When the vacancy–tungsten complex (V_In–W_In) in ZnGaInO4 (P2/m) (Ga and Zn ordered in rows, charge +2, spin 1, on the In site with 6 O at a mean 2.19 Å and the In site with 6 O at a mean 2.19 Å, about C2 symmetry, nucleus: Zn with 5 O at 1.95 to 2.18 Å, 2.04 Å from the atom with the most spin, mean of 2 alike) is calculated with r2SCAN on HSE06 geometries, the eQV_zz/h (⁶⁷Zn) is 12.7 MHz and the integrated spin magnetization in the atom's Voronoi volume is 0.037 electrons. When a vacancy of O in wurtzite ZnO (P63mc) (charge +1, spin 1/2, about C3v symmetry, nucleus: Zn with 4 O at 1.96 to 2.00 Å, 3.17 Å from the atom with the most spin, mean of 6 alike) is calculated with r2SCAN on HSE06 geometries (remark: this charge is never the stable one), the eQV_zz/h (⁶⁷Zn) is 4.35 MHz and the integrated spin magnetization in the atom's Voronoi volume is 0.003 electrons. We ran PBEsol on HSE06 geometries on the zinc–germanium complex (Zn_Si–Ge_Si) in Si (charge 0, spin 1, about Cs symmetry, nucleus: Zn with 3 Si at 2.33 to 2.44 Å and 1 Ge at 2.50 Å, part of the defect, 2.5 Å from the atom with the most spin) (remark: the ground state is unsure) and found that its eQV_zz/h (⁶⁷Zn) is -25.4 MHz and its integrated spin magnetization in the atom's Voronoi volume is 0.174 electrons.